Simulation summary

With PBE, we obtain for MnMo3P4 (#187) (at a pressure of 5 GPa) a net spin moment of 0.05 μ_B/atom.